Crystal, Space group, Functional, Remark, Result
La2AgO4, I4/mmm, r²SCAN, "metallic, and in good metals electrons carry most of the heat", Pugh ratio (K/G) 2.34; v_l 5.40 km/s; speed of sound (transverse waves) 2.81 km/s; average sound velocity 3.15 km/s; Θ_D 378 K; minimum lattice thermal conductivity κ_min 1.0 W/m·K
lanthanum cobalt antimonide (LaCoSb2), #129, r²SCAN, -, atomic volume 24.8 Å3/atom
yttrium silver silicide (Y3Ag2Si4), #12, r²SCAN, -, "optical dielectric constant (real part, 633 nm) 3.6; imaginary part of the dielectric constant at a wavelength of 633 nm 17"
strontium cobalt rhodium arsenide (SrCoRhAs2), #119, r2SCAN + spin-orbit coupling, -, Co orbital moment for magnetization along the c axis 0.047 μ_B; orbital magnetic moment of cobalt with spins along [110] 0.061 μ_B
C10H11BrN4, #2, r2SCAN+rVV10, -, C45 -2.2 GPa; C46 1.6 GPa; C56 -1.7 GPa
Zr2Mn3Al intermetallic, #194, r²SCAN, -, bare conduction-electron plasma energy E_p 1.96 eV; energy of the lowest plasmon mode 16.33 eV; −ε′/ε″ (633 nm) 0.12; solar absorptance α_s (opaque) 42 %; luminous transmittance of a 10 nm thick film 22 %; average interband contribution to Im(ε) in the 800–2500 nm range 42
Li2NaAsS4, #31, r2SCAN + spin-orbit coupling, -, r²SCAN energy gap with spin-orbit interaction 2.55 eV
platinum tin selenide (PtSnSe4), #10, r2SCAN+rVV10, -, C11 141 GPa; C12 36.8 GPa; C13 20.7 GPa; C22 143 GPa; C23 20.6 GPa; C33 27.8 GPa
potassium calcium chloride (K2CaCl4), #55, r2SCAN+rVV10, -, 3p orbital population per K atom (occupied states) 6.0; centre of gravity of the occupied K 3p states with respect to the top of the valence band -10.90 eV; 3p orbital population per Cl atom (occupied states) 5.8; centre of gravity of the occupied Cl 3p states with respect to the top of the valence band -0.84 eV
NaRbAs2O6, #15, r²SCAN, -, calculated band gap 3.77 eV
CrAcO4Cl, #12, r²SCAN, -, 3d orbital population per Cr atom (occupied states) 3.8; centre of gravity of the occupied Cr 3d states with respect to the top of the valence band -4.35 eV; 6d orbital population per Ac atom (occupied states) 1.0; centre of gravity of the occupied Ac 6d states with respect to the top of the valence band -2.87 eV; 5f orbital population per Ac atom (occupied states) 0.4; centre of gravity of the occupied Ac 5f states with respect to the top of the valence band -2.19 eV
Ti2PS10, #18, r2SCAN+rVV10, -, Pugh ratio (K/G) 1.42; v_l 3.67 km/s; speed of sound (transverse waves) 2.21 km/s; average sound velocity 2.45 km/s; Θ_D 253 K; minimum lattice thermal conductivity κ_min 0.54 W/m·K